DFT results

compound & symmetry & case & functional & remark & result & expt. \\
\hline
potassium copper rhodium chloride (K₂CuRhCl₆) & C2/m, No. 12 & - & rev-vdW-DF2 & - & calculated minimum direct band gap 0.65 eV & - \\
iron cobalt arsenide (FeCoAs₂) & P2₁/m, No. 11 & - & DFT (r2SCAN) & - & heat of formation -0.1 eV/atom & - \\
rhodium tin telluride (Rh₈Sn₁₃Te₁₂) & R3̄, No. 148 & - & r2SCAN+rVV10 & - & total magnetic moment per atom 0.0 μB per atom & - \\
Sn-doped Si(001) with +3% applied strain in Cl ambient (Δμ_Cl = −0.04 eV) & - & - & DFT (r2SCAN) & - & surface energy γ 0.418 J m-2; distance to the nearest phase boundary 0.96 eV; E_seg -0.0849 eV & - \\
Na4Li2SnO5 & I4mm & - & r2SCAN+rVV10 & - & heat of formation -1.8 eV/atom & - \\
Sc2Ir3Ga & P63/mmc & (0001) surface & PET-MAD, on a structure that it relaxed and DFT didn't & - & E_ads(C) (MLIP relaxation and energy) 1.60 eV & - \\
WS₂:Nb ([Nb] = 10^20.3 cm⁻³, growth temperature 1100 °C, anion share 0.85) & - & - & HSE06 defect energies with mass action & an upper limit & log10 of the compensating charge density in cm⁻³ 12 & - \\
PdAsS & P2₁3, No. 198 & (100) surface plane & RPBE & - & CH₃ adsorption energy (RPBE) 0.64 eV & - \\
dysprosium nickel boride (DyNiB₄) & I4/mmm, No. 139 & - & DFT (r2SCAN) & - & calculated density 7.35 g/cm3; E_compound − E_competing phases -33 meV atom⁻¹; DOS at E_F 0.28 per eV per atom & - \\
EuIr2B2 & I4/mmm & - & DFT-PBE & - & largest atomic magnetic moment 6.68 μB; magnetization 1.03 T; absolute value of the spin polarization at E_F 58 %; magnetic energy difference ΔE = E_other − E_FM (lowest-energy other order) 3 meV per magnetic atom & - \\
lithium vanadium sulfide (Li₃VS₄) & P4̄3m, No. 215 & - & DD-r2SCANH & - & calculated band-gap energy 4.4 eV & - \\
magnesium metasilicate & P1̄, No. 2 & - & DFT (r2SCAN) & - & calculated density 3.10 g/cm3; atomisation energy per atom 6.01 eV/atom & MgSiO3 (enstatite, orthorhombic, Pbca): density 3.2 g/cm³ \\
CsK3F4 & Pm-3m & - & DFT (r2SCAN) & - & cell volume per atom 21 A^3/atom & - \\
BiCdSbO₆ & P312, No. 149 & - & DFT (r2SCAN) & - & heat of formation -1.2 eV/atom & - \\
MgICl & P3̄m1, No. 164 & - & DD-RSH-CAM with spin-orbit coupling & - & calculated band-gap energy 4.8 eV & - \\
ordered Mg₀.₅Cd₀.₅Te & R3m, No. 160 & - & DFT (r2SCAN) & - & heat of formation -0.8 eV/atom & - \\